First-principles data

With r²SCAN+rVV10, we obtain for C8H4CuN4NiS4 [P4_2/mmc] a reflectance at 450 nm of 17 %, a reflectance at 550 nm of 10 %, a reflectance at 633 nm of 13 % and a reflectance at 650 nm of 15 %.

Calculations on K2NaH3 [P-3m1] with r²SCAN yield a mean Bader effective charge QB of K of 0.77 e, a mean Bader effective charge QB of Na of 0.85 e and a mean Bader effective charge QB of H of -0.80 e.